[r2SCAN] Cu3Zn (No. 194): ΔHf = -0.08 eV per atom [measured: Cu3Zn (phase not stated): formation enthalpy -30.1 kJ/mol (298 K)]
[r2SCAN] V5Ni4Pt (P4/mmm): ΔHf = -0.24 eV per atom
[r²SCAN+rVV10] SrYAlSe4 (No. 11): ΔHf = -1.80 eV per atom
[r2SCAN] CsKCl2F2 (No. 107): ΔHf = -1.99 eV per atom